We ran rVV10 on CdTiN₂ (#156) (lattice fixed to that of ZnTiN₂) and found that its harmonic mean of the directional hole effective masses is 0.424 m₀.

When Pb₄Cd₂O₄BrCl₃ (#1) ((010) plane strained biaxially by -0.75%) is calculated with r2SCAN+rVV10, the harmonic mean of the directional hole effective masses is 1.204 m₀, the strain energy is 0.767 meV/atom and the average in-plane stress (tensile positive) is -0.739 GPa.

When Mg₂Ta₂O₇ (#12) (uniaxially strained by -1.5% along [100]) is calculated with DFT-r2SCAN, the harmonic mean of the directional hole effective masses is 1.592 m₀, the median photon energy of the optical transitions is 9.245 eV, the strain energy is 1.591 meV/atom and the applied uniaxial stress (σ > 0 for tension) is -2.399 GPa.

When SiF₄ (#15) ((001) plane strained biaxially by +1%) is calculated with rVV10 (remark: doubtful), the harmonic mean of the directional hole effective masses is 7.190 m₀.

We ran DFT-r2SCAN on In2ScAlO6 (C2/m) and found that its harmonic mean of the directional hole effective masses is 1.391 m₀.

We ran DFT-PBEsol on Bi₂YInO₆ (#7) (+2.4% biaxial strain in (001), no Poisson relaxation) (remark: doubtful) and found that its harmonic mean of the directional hole effective masses is 2.048 m₀.

When B5PAs4 (R3m) is calculated with GFN1-xTB (tight binding), the harmonic mean of the directional hole effective masses is 0.206 m₀.

We ran DFT-r2SCAN on Rb₂GeBr₄ (#139) and found that its harmonic mean of the directional hole effective masses is 0.163 m₀, its G_VRH is 8.12 GPa, its modulus of elasticity (Hill average) is 21.22 GPa, its elastic constant C11 is 42.41 GPa and its elastic constant C12 is 5.11 GPa.